{"compound": "Cu7Al", "space_group": "Fm-3m", "system": "(110) surface, ending in half a plane of Cu over Cu3Al", "method": "r2SCAN", "surface energy σ [J/m²]": 1.80}
{"compound": "Dy1 Ge1 Ti1", "space_group": "P4/nmm", "system": "antimony dissolved at low concentration", "method": "r2SCAN", "remark": "it replaces Ge", "solution energy referenced to the solute chemical potential at saturation [eV]": 0.14, "change in volume on solute incorporation [Å³ per solute atom]": 7.2}
{"compound": "monoclinic ZrO2", "space_group": "P21/c", "system": "Ga_Zr–C_O", "method": "PBE0", "remark": "the host may rearrange around C_O(+4)", "Eb for C_O^{4+} + Ga_Zr^{1-} ⇌ (C_O-Ga_Zr)^{3+} (isolated defects minus complex) [eV]": 3.06}
{"compound": "orthorhombic PdSe2 (001) surface", "system": "Se termination above Pd", "method": "r2SCAN+rVV10", "outward relaxation of surface Se atoms relative to the slab center [Å]": 0.00}
{"compound": "Ag1 F1 O3 S1", "space_group": "P21", "system": "F_i defect, under the most favorable growth conditions for the defect", "method": "r2SCAN with HSE06 band edges", "remark": "further charges may be stable", "ΔHf (EF = E_VBM + Eg/2) [eV]": 0.42}
{"compound": "Mo6 Se8 Y1 (01-12) surface", "space_group": "R-3", "system": "Se termination above a half layer of Se and Mo", "method": "r2SCAN", "outward relaxation of surface Se atoms relative to the slab center [Å]": 0.14}
{"compound": "hafnon (HfSiO4)", "system": "P_Si–N_O", "method": "HSE06", "remark": "N_O–P_Si(+5) may not be converged", "total magnetisation (charge state +5) [μ_B]": 1}
{"compound": "IrVSe4", "space_group": "Cm", "method": "r2SCAN+rVV10", "cell volume per atom [Å3/atom]": 20.6}
{"compound": "barite (BaSO4)", "system": "O_i defect", "method": "r2SCAN with HSE06 band edges", "(1-/2-) double acceptor level above the valence band [eV]": 4.39, "(1-/2-) double acceptor level below the conduction band [eV]": 3.73}
{"compound": "Ra2 Se3 Sr1", "space_group": "P-3m1", "system": "La_Ra defect, under the most favorable growth conditions for the defect", "method": "r2SCAN+rVV10 with HSE06 band edges", "remark": "further charges may be stable", "formation energy in the +1 charge state with the Fermi level at the valence band maximum [eV]": -2.27}
{"compound": "Cd2 Mg1 S1 Se2", "space_group": "Cmc21", "system": "neutral V_Se defect, under selenium-rich conditions", "method": "r2SCAN+rVV10", "unrelaxed defect formation energy [eV]": 4.11, "ΔM_net [μ_B]": 0.0}
{"compound": "CoxMn1−xSi (x = 0.5)", "space_group": "P213", "system": "random substitutional alloy", "method": "r2SCAN", "cell volume per atom [Å3/atom]": 11.1}
{"compound": "Cu1 La3 Se7 Sn1 (10-10) surface", "space_group": "P63", "system": "a half layer of Cu termination above Se", "method": "r2SCAN+rVV10", "energy of occupied surface states above the valence band maximum [eV]": 0.27, "tensile surface stress τ averaged over in-plane directions [N/m]": 0.2}
{"compound": "As2 Ca1 O6", "space_group": "P-31m", "system": "N_O defect", "method": "r2SCAN with HSE06 band edges", "PL FWHM (300 K, hole capture, initial charge -1) [eV]": 0.73}
{"compound": "anatase TiO2", "system": "F_O defect, under the most favorable growth conditions for the defect", "method": "r2SCAN with HSE06 band edges", "formation energy in the +1 charge state with the Fermi level at the valence band maximum [eV]": -3.47, "formation energy in the 0 charge state with the Fermi level at the valence band maximum [eV]": 0.17}
{"compound": "O12 W4 Zr1", "space_group": "I4/mmm", "method": "r2SCAN", "total magnetic moment per atom [Bohr magnetons per atom]": 0.00}